First-principles data

According to r²SCAN, CsK2PuO5 (Immm) has an electron effective mass along the a axis of 2.1 mₑ and an electron effective mass along b of 14 mₑ.